First-principles data

- MgCd₃Zn₂Te₆ (Cm, No. 8): MACE-MPA-0 (machine-learned potential) θD from the mean sound velocity 170.5 K
- Sc₅AsSe₅ (C2/m, No. 12): r2SCAN meta-GGA atomic volume 21.9 Å³ per atom
- Sn₂SiSe₂S₂ (Cm, No. 8): DFT (PBEsol) (remark: doubtful) conduction-band effective mass 0.37 m_0
- potassium hexafluoronickelate(IV) (K₂NiF₆) (Fm3̄m, No. 225), (110) face, 11.4 Å film: HSE06 hybrid DFT valence band maximum below the vacuum level 10.11 eV